Computed values

formula & space group & functional & result \\
\hline
La₂MgCoO₆ (lanthanum magnesium cobalt oxide) & R3̄ & r²SCAN+U & gap slope with pressure -8.5 meV/GPa; calculated gap slope with log volume 1.41 eV; calculated least direct gap slope with log volume 1.41 eV; log moment slope with log volume 1.40; hydrostatic bulk modulus 167 GPa \\
ThS₃ (thorium sulfide) & Cmcm & r²SCAN+rVV10 & nearest neighbours (S–S) 2.10 Å; nearest neighbours (Th–S) 2.84 Å \\
SrMgBr4 & P2/m & r²SCAN+rVV10 & hole density of states mass 1.9 m_e; effective density of valence states at 300 K 6.4e+19 per cm³; distance to the next valence band 0.26 eV \\
K₂Mn₃F₈ (potassium manganese fluoride) & C2/m & r²SCAN+U & electrons per atom (filled shells, K 3p) 6.0; band centre from the valence band top (filled shells, K 3p) -12.23 eV; electrons per atom (filled shells, Mn 3d) 5.1; band centre from the valence band top (filled shells, Mn 3d) -2.07 eV; electrons per atom (filled shells, F 2p) 5.7; band centre from the valence band top (filled shells, F 2p) -4.39 eV \\
BaSr₂F₇ (barium strontium fluoride) & C2/m & HSE & sizes of the largest moments within atomic spheres (F) 0.62 μB \\
C₁₆H₁₈O₈Zn & C2 & r²SCAN+rVV10 & mean Bader basin volume (Zn) 10.0 Å³; mean Bader basin volume (H) 5.1 Å³; mean Bader basin volume (C) 9.5 Å³; mean Bader basin volume (O) 15.2 Å³ \\
intermetallic Mg₇Pd₂Ga₂ & C2/m & r²SCAN & mean Bader basin volume (Mg) 7.8 Å³; mean Bader basin volume (Pd) 42.2 Å³; mean Bader basin volume (Ga) 31.8 Å³ \\
intermetallic ScV₂Ru₃ & P4/mmm & r²SCAN & site moments (V) 0.40 μB \\
intermetallic Ca₂IrGa₇ & P4̄m2 & r²SCAN & energy of formation -0.46 eV per atom \\
NdGaO3 & Pnma & r²SCAN & mean electron mass 0.49 electron masses \\
Rb₂PdBr₂Cl₂ & Cmmm & r²SCAN+rVV10 & electron density of states mass 1.5 m_e; effective density of conduction states at 300 K 4.7e+19 per cm³; distance to the next conduction band 3.89 eV; hole mass 5.2 m_e; hole density of states mass 5.9 m_e; effective density of valence states at 300 K 3.6e+20 per cm³ \\
intermetallic Ni₂Au₈Zn & C2/m & r²SCAN & volume 15.9 Å³ per atom \\
intermetallic CaMg₃Au & P2₁/m & r²SCAN & states at the Fermi level per eV per atom of its element (Ca 3d) 0.63; states at the Fermi level per eV per atom of its element (Au 5d) 0.037 \\
V3Mo2Ru & Cmmm & r²SCAN & wavelength (dip in reflectance) 440 nm; reflectance (dip in reflectance) 58 % \\
intermetallic TaNb₆Mo & Cmmm & r²SCAN & unscreened plasma energy of free electrons 7.14 eV; least unscreened plasma energy over polarisations 6.41 eV; lowest plasmon 10.51 eV; plasmonic quality −ε1/ε2 at 633 nm 0.11; sunlight absorbed by an opaque piece 31 %; daylight through a 10 nm film 20 % \\
BaAl2Si2O8 & P-3m1 & r²SCAN & mean Bader basin volume (Ba) 26.7 Å³; mean Bader basin volume (Al) 3.5 Å³; mean Bader basin volume (Si) 2.7 Å³; mean Bader basin volume (O) 17.9 Å³ \\